At the r²SCAN level, Mg_Mo in γ-molybdenum monocarbide (sublattice concentration 1/18) shows an a of 2.924 Å, a unit cell dimension c of 2.810 Å, an avg. dopant–NN distance (6 neighbors) of 2.295 Å and a per-atom volume change ΔV/V_0 of 0.563 %.
At the r²SCAN level, NbCo3Al2 in P4/mmm shows an a of 2.780 Å and a unit cell dimension c of 9.411 Å.
According to r²SCAN, Sc3RuAg2 in P4/mmm has an a of 3.277 Å, a unit cell dimension c of 10.42 Å, a volumetric mass density of 6.702 g cm⁻³, a mean distance to the closest neighbouring atom of 2.862 Å and a minimum atomic pair distance r_min of 2.772 Å.
According to HSE, P_Se (2-fold site) in Na2ZnGe2Se6 in Fmmm (sublattice concentration 1/24) has an a of 11.21 Å, a cell parameter along the b axis of 11.20 Å, a unit cell dimension c of 18.94 Å, an avg. dopant–NN distance (2 neighbors) of 2.338 Å and a per-atom volume change ΔV/V_0 of -0.047 %.